Calculated properties

According to scalar-relativistic CCSD(T), the Se–Y pair (neutral atoms, isolated) (lowest-lying state found, measured from the free-atom dissociation limit) (remark: not checked against measurements) has an interaction energy (1 Å apart) of 170.7 eV, an interaction energy (1.1 Å apart) of 113.6 eV, an interaction energy (1.2 Å apart) of 75.90 eV, an interaction energy (1.4 Å apart) of 33.86 eV, an interaction energy (1.5 Å apart) of 22.01 eV and an interaction energy (1.6 Å apart) of 13.48 eV.

According to scalar-relativistic ωB97M-V, an isolated pair of neutral Ne and Ti atoms (lowest electronic state found, relative to the separate atoms) (remark: not checked against measurements) has an interaction energy (0.125 Å apart) of 10904.4 eV, an interaction energy (0.15 Å apart) of 7949.1 eV, an interaction energy (0.2 Å apart) of 4573.0 eV, an interaction energy (0.25 Å apart) of 2850.7 eV, an interaction energy (0.3 Å apart) of 1906.5 eV and an interaction energy (0.35 Å apart) of 1350.5 eV.

According to scalar-relativistic Hartree-Fock, the Mn–Tl pair (neutral atoms, isolated) (lowest-lying state found, measured from the free-atom dissociation limit) (remark: not checked against measurements; lacks spin-orbit coupling, which matters here) has an interaction energy (1.6 Å apart) of 19.00 eV, an interaction energy (1.8 Å apart) of 9.114 eV, an interaction energy (2 Å apart) of 4.415 eV, an interaction energy (2.2 Å apart) of 2.195 eV, an interaction energy (2.4 Å apart) of 1.046 eV and an interaction energy (2.6 Å apart) of 0.387 eV.

At the scalar-relativistic LDA level, the Hf–Re pair (neutral atoms, isolated) (lowest-lying state found, measured from the free-atom dissociation limit) (remark: not checked against measurements; lacks spin-orbit coupling, which matters here) shows an interaction energy (1.8 Å apart) of -2.714 eV and an interaction energy (2 Å apart) of -5.251 eV.

According to scalar-relativistic PBE0, the Ni–W pair (neutral atoms, isolated) (lowest-lying state found, measured from the free-atom dissociation limit) (remark: not checked against measurements; lacks spin-orbit coupling, which matters here) has an interaction energy (1.6 Å apart) of 4.795 eV, an interaction energy (1.8 Å apart) of 0.502 eV and an interaction energy (2 Å apart) of -1.014 eV.

At the scalar-relativistic CCSD(T) level, the La–Hg pair (neutral atoms, isolated) (lowest-lying state found, measured from the free-atom dissociation limit) (remark: not checked against measurements) shows an interaction energy (1 Å apart) of 364.0 eV, an interaction energy (1.1 Å apart) of 231.8 eV, an interaction energy (1.2 Å apart) of 150.5 eV, an interaction energy (1.3 Å apart) of 99.76 eV, an interaction energy (1.4 Å apart) of 67.32 eV and an interaction energy (1.5 Å apart) of 46.10 eV.

According to scalar-relativistic CCSD(T), the Li–Ti pair (neutral atoms, isolated) (lowest-lying state found, measured from the free-atom dissociation limit) (remark: not checked against measurements) has an interaction energy (0.07 Å apart) of 8450.6 eV, an interaction energy (0.1 Å apart) of 5011.2 eV, an interaction energy (0.125 Å apart) of 3538.7 eV, an interaction energy (0.15 Å apart) of 2631.1 eV, an interaction energy (0.2 Å apart) of 1596.1 eV and an interaction energy (0.25 Å apart) of 1030.6 eV.

At the scalar-relativistic CCSD(T) level, the O–Sn pair (neutral atoms, isolated) (lowest-lying state found, measured from the free-atom dissociation limit) (remark: not checked against measurements) shows an interaction energy (1.1 Å apart) of 38.08 eV, an interaction energy (1.2 Å apart) of 20.34 eV, an interaction energy (1.3 Å apart) of 9.065 eV, an interaction energy (1.4 Å apart) of 2.151 eV, an interaction energy (1.5 Å apart) of -1.919 eV and an interaction energy (1.6 Å apart) of -4.167 eV.

According to scalar-relativistic r2SCAN, the H–Nb pair (neutral atoms, isolated) (lowest-lying state found, measured from the free-atom dissociation limit) (remark: not checked against measurements) has an interaction energy (0.6 Å apart) of 63.85 eV, an interaction energy (0.7 Å apart) of 37.45 eV, an interaction energy (0.8 Å apart) of 22.28 eV, an interaction energy (0.9 Å apart) of 13.13 eV, an interaction energy (1 Å apart) of 7.370 eV and an interaction energy (1.1 Å apart) of 3.622 eV.

According to scalar-relativistic MP2, the N–Zn pair (neutral atoms, isolated) (lowest-lying state found, measured from the free-atom dissociation limit) (remark: not checked against measurements) has an interaction energy (1.8 Å apart) of 0.255 eV and an interaction energy (2 Å apart) of 0.090 eV.

According to scalar-relativistic Hartree-Fock, the C–V pair (neutral atoms, isolated) (lowest-lying state found, measured from the free-atom dissociation limit) (remark: not checked against measurements) has an interaction energy (0.35 Å apart) of 863.0 eV, an interaction energy (0.4 Å apart) of 623.0 eV, an interaction energy (0.45 Å apart) of 462.4 eV, an interaction energy (0.5 Å apart) of 347.0 eV, an interaction energy (0.6 Å apart) of 192.8 eV and an interaction energy (0.7 Å apart) of 106.6 eV.

According to scalar-relativistic ωB97M-V, the B–As pair (neutral atoms, isolated) (lowest-lying state found, measured from the free-atom dissociation limit) (remark: not checked against measurements) has an interaction energy (1.4 Å apart) of 1.218 eV, an interaction energy (1.5 Å apart) of -0.694 eV and an interaction energy (1.6 Å apart) of -1.851 eV.

At the scalar-relativistic CCSD(T) level, an isolated pair of neutral S and Ga atoms (lowest electronic state found, relative to the separate atoms) (remark: not checked against measurements) shows an interaction energy (0.5 Å apart) of 972.6 eV, an interaction energy (0.6 Å apart) of 540.3 eV, an interaction energy (0.7 Å apart) of 301.9 eV, an interaction energy (0.8 Å apart) of 178.0 eV, an interaction energy (0.9 Å apart) of 110.6 eV and an interaction energy (1 Å apart) of 70.96 eV.

At the scalar-relativistic r2SCAN level, the Ti–Cu pair (neutral atoms, isolated) (lowest-lying state found, measured from the free-atom dissociation limit) (remark: not checked against measurements) shows an interaction energy (0.2 Å apart) of 11652.0 eV, an interaction energy (0.25 Å apart) of 7077.9 eV, an interaction energy (0.3 Å apart) of 4549.7 eV, an interaction energy (0.35 Å apart) of 3088.4 eV, an interaction energy (0.4 Å apart) of 2195.1 eV and an interaction energy (0.45 Å apart) of 1585.1 eV.

According to scalar-relativistic CCSD(T), the Mg–Ga pair (neutral atoms, isolated) (lowest-lying state found, measured from the free-atom dissociation limit) (remark: not checked against measurements) has an interaction energy (0.2 Å apart) of 7113.8 eV, an interaction energy (0.25 Å apart) of 4520.2 eV, an interaction energy (0.3 Å apart) of 2957.0 eV, an interaction energy (0.35 Å apart) of 2005.2 eV, an interaction energy (0.4 Å apart) of 1401.3 eV and an interaction energy (0.45 Å apart) of 1006.4 eV.

At the scalar-relativistic LDA level, the He–Cd pair (neutral atoms, isolated) (lowest-lying state found, measured from the free-atom dissociation limit) (remark: not checked against measurements) shows an interaction energy (0.7 Å apart) of 77.56 eV, an interaction energy (0.8 Å apart) of 49.46 eV, an interaction energy (0.9 Å apart) of 32.04 eV, an interaction energy (1 Å apart) of 20.94 eV, an interaction energy (1.1 Å apart) of 13.84 eV and an interaction energy (1.2 Å apart) of 9.275 eV.

At the scalar-relativistic MP2 level, the Ru–Pb pair (neutral atoms, isolated) (lowest-lying state found, measured from the free-atom dissociation limit) (remark: not checked against measurements; lacks spin-orbit coupling, which matters here; less sure, as one determinant describes the pair poorly) shows an interaction energy (1.5 Å apart) of 32.75 eV.

At the scalar-relativistic PBE0 level, the Ba–W pair (neutral atoms, isolated) (lowest-lying state found, measured from the free-atom dissociation limit) (remark: not checked against measurements) shows an interaction energy (0.4 Å apart) of 8683.9 eV, an interaction energy (0.45 Å apart) of 6008.3 eV, an interaction energy (0.5 Å apart) of 4306.6 eV, an interaction energy (0.6 Å apart) of 2370.1 eV, an interaction energy (0.7 Å apart) of 1361.0 eV and an interaction energy (0.8 Å apart) of 808.0 eV.

According to scalar-relativistic ωB97M-V, the Rb–Ba pair (neutral atoms, isolated) (lowest-lying state found, measured from the free-atom dissociation limit) (remark: not checked against measurements) has an interaction energy (0.35 Å apart) of 8053.8 eV, an interaction energy (0.4 Å apart) of 5513.3 eV, an interaction energy (0.45 Å apart) of 3930.9 eV, an interaction energy (0.5 Å apart) of 2911.1 eV, an interaction energy (0.6 Å apart) of 1698.2 eV and an interaction energy (0.7 Å apart) of 1008.1 eV.

At the scalar-relativistic Hartree-Fock level, the Cl–Cu pair (neutral atoms, isolated) (lowest-lying state found, measured from the free-atom dissociation limit) (remark: not checked against measurements) shows an interaction energy (0.5 Å apart) of 949.2 eV, an interaction energy (0.6 Å apart) of 523.7 eV, an interaction energy (0.7 Å apart) of 285.9 eV, an interaction energy (0.8 Å apart) of 163.8 eV, an interaction energy (0.9 Å apart) of 99.01 eV and an interaction energy (1 Å apart) of 62.32 eV.

According to scalar-relativistic Hartree-Fock, the Tc–I pair (neutral atoms, isolated) (lowest-lying state found, measured from the free-atom dissociation limit) (remark: not checked against measurements) has an interaction energy (0.8 Å apart) of 654.8 eV, an interaction energy (0.9 Å apart) of 418.7 eV, an interaction energy (1 Å apart) of 276.0 eV, an interaction energy (1.1 Å apart) of 184.5 eV, an interaction energy (1.2 Å apart) of 124.6 eV and an interaction energy (1.3 Å apart) of 84.48 eV.

At the scalar-relativistic ωB97M-V level, the S–Sb pair (neutral atoms, isolated) (lowest-lying state found, measured from the free-atom dissociation limit) (remark: not checked against measurements) shows an interaction energy (2 Å apart) of -2.870 eV and an interaction energy (2.2 Å apart) of -3.498 eV.

According to scalar-relativistic PBE0, an isolated pair of neutral Li and Cl atoms (lowest electronic state found, relative to the separate atoms) (remark: not checked against measurements) has an interaction energy (0.05 Å apart) of 10454.7 eV, an interaction energy (0.07 Å apart) of 6681.1 eV, an interaction energy (0.1 Å apart) of 3984.4 eV, an interaction energy (0.125 Å apart) of 2809.9 eV, an interaction energy (0.15 Å apart) of 2084.8 eV and an interaction energy (0.2 Å apart) of 1278.7 eV.

At the scalar-relativistic r2SCAN level, an isolated pair of neutral N and Te atoms (lowest electronic state found, relative to the separate atoms) (remark: not checked against measurements) shows an interaction energy (1.6 Å apart) of -1.207 eV and an interaction energy (1.8 Å apart) of -2.787 eV.